DFT results

| crystal | symmetry | functional | result |
|---|---|---|---|
| Zn2Zr3 | C2/m, #12 | r2SCAN meta-GGA | nearest neighbours (Zn–Zn) 2.64 Å; nearest neighbours (Zr–Zn) 2.80 Å |
| CuPd3 | Imm2, #44 | r2SCAN meta-GGA | nearest neighbours (Pd–Cu) 2.68 Å |